When a 2D slab of orthorhombic CuTe (1 monolayer) is calculated with rVV10, the average DOS within approximately ±0.2 eV of the Fermi level is 0.372 states/eV per atom.